Calculated properties

the reaction Mo(PhMe)2* + O* → Mo(PhMe)* + cyclo[C(CH3)(O)CHCHCHCHCH]* on Mo(110) by harmonic transition-state theory on r2SCAN+rVV10//rev-vdW-DF2 (remark: the same calculation in rev-vdW-DF2 missed its lab check on barriers; an adsorbate's ring lies on the surface, and has nearly left its metal; the path may rise further; only an estimate, as no saddle converged) → base-10 logarithm of the per-site reverse rate constant in s⁻¹ at 300 °C and unit coverages -12.2
GaN, Li dopant on a Ga site adjacent to a Fe dopant on a Ga site, charge 0, spin 5/2, about C1 symmetry, nucleus: Ga with 4 N at 1.93 to 1.95 Å, 4.51 Å from the atom with the most spin by DFT-HSE06 (remark: the ground state is unsure; may be spin-contaminated) → CQ(⁶⁹Ga) 13.6 MHz, EFG asymmetry parameter η 0.11, integrated spin magnetization in the atom's Voronoi volume -0.005 electrons, l = 0 projected spin population in the atom's PAW sphere -0.006 electrons, integrated p spin density inside the atomic PAW sphere -0.010 electrons, integrated d spin density inside the atomic PAW sphere 0.010 electrons
encounter complex in the gas-phase protolytic reaction of TaH3F2 with H2 yielding TaH4F and HF, S = 0 by ωB97X-D3(BJ) → S − ΣS(free reactants) at 298 K, 1 bar -99.6 J/(mol K), overall charge on the first reactant's atoms by Hirshfeld (stockholder) partitioning -0.10 e
amorphous La2O3, one He atom, at one cell's lowest site, centred 2.68 Å from the nearest atom of the undisturbed glass, closest contact He to O 2.75 Å, at rest by r2SCAN+rVV10 (remark: a learned potential made the glass) → net Bader charge of the helium atom -0.04 e, maximum displacement magnitude among the glass matrix atoms 0.08 Å, ΔE_strain of the amorphous host 0.01 eV
α-quartz SiO2 [P3_221, #154], Sn dopant on a Si site adjacent to an Al dopant on a Si site, charge 0, spin 1/2, about C1 symmetry, nucleus: Si with 4 O at 1.61 to 1.62 Å, 3.68 Å from the atom with the most spin by DD-PBE0 on HSE06 geometries (remark: HSE06, which gave the structure, may spread the hole too far) → integrated spin magnetization in the atom's Voronoi volume 0.000 electrons
a-GaZnO (Ga:Zn = 5:1), Ga atom (bonded to 4 O; 3.39 Å from the defect) at an O vacancy holding one H (charge +1; as H on metal; the missing O was bonded to 3 Ga; nearest metals Ga at 1.7 Å, Ga at 2.3 Å, Ga at 2.5 Å, Ga at 2.9 Å and Ga at 3.3 Å) by DFT-r2SCAN (remark: not checked against measurements; a learned potential made the glass; without the cell's charged background, about 0.2 eV higher per unit of positive charge; with the core hole its sign may differ) → Ga 1s BE shift (initial state only) vs. mean Ga BE of the defect-free film -0.01 eV, initial-state ΔBE(Ga 1s) vs. the same atom without the defect -0.04 eV
polar orthorhombic (Pca21) Hf0.5Zr0.5O2 with Ho on 12.5% of the cation sites and compensating vacancies on 3.12% of the O sites, stress-free, one quasi-random Hf14Zr14Ho4O62 cell by DFT-HSE06 (remark: not checked against measurements) → a-axis lattice parameter 5.266 Å, lattice constant b 5.085 Å, cell length c 5.133 Å
HfSiO4 [I41/amd], B on Si's site next to P on Si's site, charge +1, spin 1/2, about Cs symmetry, nucleus: Hf with 8 O at 2.06 to 2.32 Å, 2.32 Å from the atom with the most spin by DFT-HSE06 → integrated spin magnetization in the atom's Voronoi volume -0.006 electrons, integrated p spin density inside the atomic PAW sphere -0.001 electrons, integrated d spin density inside the atomic PAW sphere -0.006 electrons
cleavage of the Si–N bond of the silicon nitride cluster model Si(NH2)3-NH2 by H3PO4 in aqueous solution, 4 additional explicit waters, etchant concentration 1 mol/L, associative mechanism, alternative to the lowest-energy path located by ωB97M-V/C-PCM//B3LYP-D4 (remark: this method missed its lab check; rough, as a constrained structure stands in for a saddle; ωB97M-V's Si-N barriers are far below those from measured etch rates) → effective activation Gibbs energy at 25 °C (maximum rise above the lowest preceding minimum, reactants included) 56.8 kJ/mol
hexagonal TiB2 [P6/mmm, #191], vanadium at an interstitial site by DFT-r2SCAN → V Bader charge 0.52 e, local magnetic moment on V 0 Bohr magnetons, Ω_rel 18.4 Å^3, minimum V-Ti distance 1.76 Å, minimum V-B distance 2.02 Å
Si diffusion in the Σ9 symmetric tilt grain boundary of fcc Rh with (221) boundary plane and [1-10] tilt axis by DFT-r2SCAN (remark: this method missed its lab check) → migration barrier of the Si_Rh–V_Rh complex in the [1-10] direction 0.72 eV, migration barrier of the Si_Rh–V_Rh complex in the [11-4] direction 1.42 eV, migration energy of the Si interstitial or interstitialcy along [1-10] 0.84 eV, migration energy of the Si interstitial or interstitialcy along [11-4] 2.78 eV
perovskite BaTiO3 with 1 Al for Ti and 1 Nb for Ti in 8 formula units, lowest arrangement found, stress-free, space group Cm, pseudocubic axes a ≤ b ≤ c, single domain at 0 K and fixed strain by DFT (LDA) (remark: the same calculation in r2SCAN+rVV10 missed its lab check; seems to include a switch that may be irreversible; the cell is polar, so this may be a frozen ferroelectric's response) → secant permittivity along c between ±1 MV/cm 168, P(1 MV/cm) − P(0) along c in the stiffer sense 6.19 μC/cm², Wst at 1 MV/cm (along c, stiffer sense) 2.83 J/cm³, field-induced polarisation along c at 1 MV/cm, softer sense 23.41 μC/cm², energy stored per unit volume at 1 MV/cm with the field along c in the more easily polarised sense 3.36 J/cm³
Al vacancy close to the SiO2/Al0.25Ga0.75N interface for the two polar orientations of Al0.25Ga0.75N, 0.6 Å into the Al0.25Ga0.75N from interface 1, the metal face, (0001), of Al0.25Ga0.75N against SiO2, at a site bonded to 3 N + 1 O by DFT-HSE06 (remark: one site in one model; a metastable level; includes a wider rearrangement of the stack; this method missed its lab check; includes rebonding) → vertical transition level relative to the valence band maximum of Al0.25Ga0.75N, q = +2 → +1 2.85 eV, relaxation energy after the vertical transition from charge +2 to +1 1.17 eV, vertical transition level relative to the valence band maximum of Al0.25Ga0.75N, q = +1 → +2 -0.22 eV, relaxation energy after the vertical transition from charge +1 to +2 1.90 eV, mass-weighted structural difference between the equilibrium geometries in charge states +2 and +1 13.6 amu^½ Å
amorphous Ga-Zn oxide (Ga:Zn = 2:1), O atom (neighbours Ga at 1.90 Å (which has 5 O), Zn at 1.90 Å (4 O), Zn at 1.95 Å (4 O)), defect-free, quenched sample 2, 1 eV broadening, energy scale calibrated to ZnO's measured peak by r2SCAN with half a core hole (remark: not checked against measurements; a learned potential made the glass) → σ_peak (O K-edge absorption, 1st of 3 peaks) 1.07 Mb, maximum cross-section σ_max of O K-edge absorption peak 2 of 3 0.90 Mb, photoabsorption cross-section σ at the 3rd of 3 O K-edge peaks 0.45 Mb
a Ga dangling bond (backed by three N) with Mg in place of the Ga near the interface of Si3N4 on the polar faces of GaN, 0.6 Å into the GaN from interface 1, the Ga face, (0001), of GaN against Si3N4 by HISS (remark: one site in one model; the defect moves or rebonds away from this site; the same calculation in HSE06 missed its lab check) → ε(0/-2) − E_VBM, GaN 3.65 eV
a-InGaZnO (In:Ga:Zn = 1:4:1), O atom (bonded to 2 In and 1 Ga; to 2 In, 1 Ga and 1 Zn without the defect; 2.64 Å from the defect) at an O vacancy holding one H (charge +1; as H on metal; the missing O was bonded to 1 In and 2 Ga; nearest metals Ga at 1.8 Å, Ga at 1.9 Å, In at 2.4 Å, Ga at 3.2 Å and Ga at 3.5 Å) by LAK on r2SCAN geometries (remark: such values missed their lab check; a learned potential made the glass) → nuclear quadrupole coupling constant C_Q of ¹⁷O 4.41 MHz
splitting of chemisorbed AlF2I into adsorbed AlF2 and an iodine adatom on Al-terminated NiAl(100) by rev-vdW-DF2 → r(Al···I) of the scissile bond in the transition structure 3.41 Å, magnitude of the imaginary vibrational wavenumber at the saddle point, slab kept rigid 75 cm-1, q_Bader(ads) at the TS -1.49 e, ZPE(TS) − ZPE(reactant state) -0.01 eV
F-transfer step from adsorbed SiH2F to the Pt(111) surface, SiH2F* → SiH2* + F* by harmonic transition-state theory on r2SCAN+rVV10//rev-vdW-DF2 (remark: the same calculation in rev-vdW-DF2 missed its lab check on barriers; only an estimate, as no saddle converged; further bonds break past the saddle) → base-10 logarithm of the forward reaction rate constant in s⁻¹ at 200 °C -0.7, base-10 logarithm of the forward reaction rate constant in s⁻¹ at 300 °C 1.8, base-10 logarithm of the forward reaction rate constant in s⁻¹ at 400 °C 3.5
arsenic-doped R3m InGaZnO4 with a dopant concentration of 1.4×10²¹ cm⁻³ (11.1% of the zinc sites), crystal with Ga and Zn in separate layers, neutral periodic doping, lattice not relaxed after doping (undoped r2SCAN), site symmetry 1, without SOC by LAK on r2SCAN geometries (remark: the same calculation in HSE06 missed its lab check; another form is close in energy, and other methods may prefer it) → theoretical doped-minus-undoped band gap difference using the host-like band edges 0.245 eV
diffusion of the pair of substitutional W and a vacancy on Al sites along the (211) twin boundary in θ-CuAl2 by RPBE (remark: not checked against measurements) → segregation energy relative to the same defect in bulk CuAl2 (negative = favourable) -0.99 eV
gaseous LaF2, name: lanthanum difluoride by binary-encounter-Bethe (BEB) theory on G0W0 levels//ωB97X-D3(BJ) (remark: not checked against measurements) → total ionisation cross section σ_ion for 8 eV electrons 0.968 Å², total ionisation cross section σ_ion for 10 eV electrons 1.69 Å², total ionisation cross section σ_ion for 12 eV electrons 2.21 Å², total ionisation cross section σ_ion for 15 eV electrons 2.99 Å², total ionisation cross section σ_ion for 20 eV electrons 4.43 Å², total ionisation cross section σ_ion for 30 eV electrons 6.20 Å²
a bilayer of GaSe-type GaInS2 (S-In-Ga-S from the bottom) on SnS2 midway between AbC AccA and AbC BaaB stacking, sites lettered from the bottom, anions in capitals, strained to a common lattice by r2SCAN+rVV10 (remark: not checked against measurements) → energy relative to AbC AccA stacking 17.50 meV per unit cell, vdW gap d_vdW (atomic plane to atomic plane) 3.202 Å, electrostatic potential of the top vacuum region relative to the bottom one 431.0 mV
AlN:Ti,C (rock salt, Ti cation fraction 8.33%, C anion fraction 8.33%), unstressed, disorder represented by a single Al44Ti4C4N44 quasirandom cell by DFT (LDA) (remark: not checked against measurements) → a-axis lattice parameter 4.046 Å
gallium interstitial in amorphous Ru72B28, inserted into the largest voids, then relaxed, average over sites by RPBE on r2SCAN geometries (remark: not checked against measurements; a learned potential made the glass) → solution energy with respect to elemental bulk Ga 0.20 eV